{"formula": "As₂Se₃ in non-crystalline form", "case": "one CH4 molecule, most stable site in a single supercell, center 3.05 Å from the nearest unperturbed host atom, shortest guest–host distance d(H–As) = 2.98 Å, static", "xc": "r2SCAN+rVV10", "remark": "a learned potential made the glass", "Bader charge of the molecule [e]": -0.03, "longest bond length in the molecule [Å]": 1.094, "largest displacement of an atom of the glass [Å]": 0.99, "strain energy of the glass [eV]": 0.12}
{"formula": "Nb₂O₅ in non-crystalline form", "case": "one triplet O2 molecule, at one cell's bottleneck, in a ring of 6 Nb and 6 O atoms, centred 2.33 Å from the nearest atom of the undisturbed glass, closest contact O to O 2.57 Å, at the transition state", "xc": "r2SCAN+rVV10", "remark": "a learned potential made the glass; bonds of the glass change; the search can miss sites where the gas takes an electron or reacts", "Bader charge of the molecule [e]": -0.05, "share of the free molecule's spin that stays on it": 0.98, "bond length in the molecule [Å]": 1.229, "largest displacement of an atom of the glass [Å]": 0.74, "strain energy of the glass [eV]": 0.23}
{"formula": "amorphous GeSe2", "case": "one H2O molecule, at one cell's bottleneck, in a ring of 10 Ge and 10 Se atoms, centred 2.46 Å from the nearest atom of the undisturbed glass, closest contact H to Se 2.33 Å, at the transition state", "xc": "r2SCAN+rVV10", "remark": "a learned potential made the glass; one of the path's saddles is unconfirmed, so the barrier may be too low", "Bader charge of the molecule [e]": -0.06, "longest bond length in the molecule [Å]": 0.975, "largest displacement of an atom of the glass [Å]": 0.50, "strain energy of the glass [eV]": 0.24}
{"formula": "GeS₂ in non-crystalline form", "case": "one H2O molecule, most stable site in a single supercell, center 1.95 Å from the nearest unperturbed host atom, shortest guest–host distance d(O–Ge) = 1.94 Å, static", "xc": "r2SCAN+rVV10", "remark": "a learned potential made the glass; bonds of the glass change", "Bader charge of the molecule [e]": -0.01, "longest bond length in the molecule [Å]": 1.019, "largest displacement of an atom of the glass [Å]": 1.08, "strain energy of the glass [eV]": 0.80, "strain energy that stays once the gas is removed [eV]": 0.42}
{"formula": "CaMgSi₂O₆ in non-crystalline form", "case": "one triplet O2 molecule, most stable site in a single supercell, center 1.71 Å from the nearest unperturbed host atom, shortest guest–host distance d(O–Ca) = 2.46 Å, static", "xc": "r2SCAN+rVV10", "remark": "a learned potential made the glass; bonds of the glass change; the search can miss sites where the gas takes an electron or reacts", "Bader charge of the molecule [e]": -0.20, "share of the free molecule's spin that stays on it": 0.91, "bond length in the molecule [Å]": 1.245, "largest displacement of an atom of the glass [Å]": 2.09, "strain energy of the glass [eV]": 0.40, "strain energy that stays once the gas is removed [eV]": 0.05}